Calculated properties

| Formula | System | Theory | Remark | Result |
|---|---|---|---|---|
| silicon vacancy (V_Si) in the vicinity of the Si(001)-HfO2 interface | at a depth of 8.5 Å in the Si from interface 1, between its upper (001) surface and HfO2, site bound to 4 Si | HSE06 hybrid DFT | one site in one model; one charge is only metastable; this method missed its lab check | (+2/+1) charge transition level above the Si VBM -0.21 eV; E_c − E(+2/+1), Si 1.34 eV; ε(+2/+1) − E_VBM, a-HfO2 2.06 eV; CTL (+2/+1) depth below the a-HfO2 CBM 3.49 eV |
| intermediate in the gas-phase ligand-exchange reaction ScBr3 + Al(CH3)2Cl → ScBr2Cl + Al(CH3)2Br | on the singlet surface, new bonds made with the old ones still present | ωB97M-V//ωB97X-D3(BJ) | not checked against measurements | ΔH(298 K) relative to separated reactants -162.8 kJ/mol |
| CH3(ads) on IrSi(011) (b < a < c setting) with outermost Si layer | - | RPBE//rev-vdW-DF2 | the same calculation in rev-vdW-DF2 missed its lab check on binding energies | Gibbs adsorption energy within the harmonic approximation at 200 °C and 10 Pa -1.07 eV; Gibbs adsorption energy within the harmonic approximation at 300 °C and 10 Pa -0.84 eV; Gibbs adsorption energy within the harmonic approximation at 400 °C and 10 Pa -0.60 eV |
| regular Ge–Ge bond near the Ge(001)/GeO2 interface | 1.1 Å into the Ge from interface 1, total charge 0, reaction: Ge-Ge + HF → Ge-F + H-Ge | r2SCAN+rVV10 | one path at one site in one model; not checked against measurements | initial-state energy relative to the isolated neutral site and gas-phase HF -0.42 eV; final-state energy on the reaction path, measured from the unreacted neutral site and isolated HF 0.84 eV |
| aluminium nitride | substitutional Be on the Al site adjacent to an Al monovacancy (BeAl–VAl), total spin moment of 0 μB in the 0 charge state and 1 μB in the -1 charge state | DD-r2SCAN | the spin is unsure; may be a broken-symmetry spin state; such values missed their lab check | vertical photoluminescence energy for electron capture at charge 0 3.86 eV; vertical defect-to-conduction-band transition energy, initial charge -1 5.33 eV; E_em for hole capture at q = -1 (vertical, if radiative) 1.32 eV; vertical photoionisation energy for hole release from charge state 0 2.79 eV |
| α-cristobalite SiO2(101) slab with single (Q3) silanols at a coverage of 4.9 nm⁻² | Cl atom (in Cl2HHfO; bonded to Hf; one of 2 alike) of the adsorbed product of the step O-HfCl3* + H2O → O-HfCl2(OH)* + HCl (earlier: HfCl4 binds at O-H and loses Cl as HCl), coverage 0.61 × 10¹⁴ cm⁻² | PBEsol ΔSCF on r2SCAN+rVV10 geometries | its lab check passed, but had no case like this; the product may have lower forms | Cl 2p3/2 binding energy (referenced to the vacuum level of the adsorbate-free surface, calibrated to one measured line) 204.95 eV |
| process NbOBr2(g) + e⁻ → NbBr2(g) + O⁺(g) + 2e⁻ | - | r2SCAN-D4//ωB97X-D3(BJ) | not checked against measurements | thermochemical reaction threshold ΔE(0 K) 21.15 eV |
| gallium mononitride | H interstitial adjacent to a native N interstitial (H_i–N_i), charge +1, spin 1/2, about C1 symmetry, nucleus: N with 1 N at 1.34 Å and 2 Ga at 1.91 to 1.92 Å, part of the defect and with the most spin | r2SCAN on HSE06 geometries | in a test radical the isotropic part was over 25% off the all-electron value | ¹⁴N Fermi contact hyperfine constant 47.6 MHz; axial part b of the ¹⁴N hyperfine interaction (A∥ = a_iso + 2b) 34.4 MHz |